DFT results

adsorbed SiH₃ on Me-amd-precovered (3.1 nm⁻²) Ru(0001) (1.59 nm² cell, Me-amd: N,N'-dimethylacetamidinate) was studied in optB88-vdW//rev-vdW-DF2 (remark: the same calculation in rev-vdW-DF2 missed its lab check on clean surfaces; the clean surface's cell may differ in width), where its change in adsorption energy from the clean surface (positive if weaker) equals 0.58 eV. Within optB88-vdW//rev-vdW-DF2, NbI5 adsorbed on Si-terminated NbSi2(10-12) precovered with 3.3 N(CH3)2 per nm² (1.53 nm² cell) (remark: the same calculation in rev-vdW-DF2 missed its lab check on clean surfaces; an adsorbed state may be short-lived; it may split as it lands; the search may have missed a lower arrangement of the layer) is found to have a change in adsorption energy from the clean surface (positive if weaker) of 0.74 eV. Within r2SCAN+rVV10//rev-vdW-DF2, SiH3Cl adsorbed on Si-terminated IrSi(011) (axes b < a < c) precovered with 4.4 PF3 per nm² (periodic surface cell of 1.57 square nanometres) (remark: the same calculation in rev-vdW-DF2 missed its lab check on clean surfaces; an adsorbed state may be short-lived) is found to have a change in adsorption energy from the clean surface (positive if weaker) of 0.13 eV. H₂ adsorbed on the Ir(111) surface with 1.2 preadsorbed Cp ligands per nm² (periodic surface cell of 1.61 square nanometres) was studied in RPBE//rev-vdW-DF2 (remark: the same calculation in rev-vdW-DF2 missed its lab check on clean surfaces; the clean surface's cell may differ in width), where its change in adsorption energy from the clean surface (positive if weaker) equals -0.01 eV. Within RPBE//rev-vdW-DF2, SiH₂I on Ni/Si-terminated NiSi(111) at an EtCp precoverage of 1.9 per nm² (periodic surface cell of 1.54 square nanometres) (remark: the same calculation in rev-vdW-DF2 missed its lab check on clean surfaces; the clean surface's cell may differ in width) is found to have a change in adsorption energy from the clean surface (positive if weaker) of 0.05 eV. Within optB88-vdW//rev-vdW-DF2, Al(CH3)3 adsorbed on Al/Sc-terminated Al3Sc(111) precovered with 2.5 (MeCp) per nm² (periodic surface cell of 2.03 square nanometres) (remark: the same calculation in rev-vdW-DF2 missed its lab check on clean surfaces; the surface itself rearranges; may include a further rebuilding of the surface; the clean surface's cell may differ in width; it binds differently on the clean surface) is found to have a change in adsorption energy from the clean surface (positive if weaker) of 0.31 eV. AlH3(N(CH3)3) adsorbed on Al-terminated γ-TiAl(110) precovered with 6.6 I per nm² (periodic surface cell of 1.37 square nanometres) was studied in optB88-vdW//rev-vdW-DF2 (remark: the same calculation in rev-vdW-DF2 missed its lab check on clean surfaces; the layer rearranges into a higher form than its reference, and a lower one may exist; it may split as it lands; may include a further rebuilding of the surface; it binds differently on the clean surface), where its change in adsorption energy from the clean surface (positive if weaker) equals 1.01 eV. Within rev-vdW-DF2, atomic H adsorbed on Al-terminated θ-CuAl2(001) precovered with 10.9 H per nm² (1.83 nm² cell) (remark: this method missed its lab check on clean surfaces; the clean surface's cell may differ in width) is found to have a change in adsorption energy from the clean surface (positive if weaker) of 0.21 eV. atomic Si adsorbed on Si-terminated C54-TiSi2(111) precovered with 8.8 Si per nm² (periodic surface cell of 1.82 square nanometres) was studied in rev-vdW-DF2 (remark: this method missed its lab check on clean surfaces; the surface itself rearranges; the search may have missed a lower arrangement of the layer; the clean surface's cell may differ in width), where its change in adsorption energy from the clean surface (positive if weaker) equals -0.19 eV. atomic H adsorbed on Mo(321) precovered with 2.4 (Cp) per nm² (1.67 nm² cell) was studied in rev-vdW-DF2 (remark: this method missed its lab check on clean surfaces; the layer has a lower arrangement that the search missed; the clean surface's cell may differ in width), where its change in adsorption energy from the clean surface (positive if weaker) equals 0.07 eV. Within RPBE//rev-vdW-DF2, SiH2CH3 adsorbed on Si-terminated tetragonal MoSi2(112) precovered with 2.4 (CH3)3CN per nm² (1.65 nm² cell) (remark: the same calculation in rev-vdW-DF2 missed its lab check on clean surfaces; the clean surface's cell may differ in width) is found to have a change in adsorption energy from the clean surface (positive if weaker) of 1.08 eV. Within RPBE//rev-vdW-DF2, adsorbed SiH₂I₂ on the Ni-terminated δ-phase Ni₂Si(100) slab (lattice parameters b < a < c) with a preadsorbed I coverage of 5.7 nm⁻² (periodic surface cell of 1.05 square nanometres) (remark: the same calculation in rev-vdW-DF2 missed its lab check on clean surfaces; an adsorbed state may be short-lived; an adsorbate has partly split; it may split as it lands) is found to have a change in adsorption energy from the clean surface (positive if weaker) of 2.21 eV.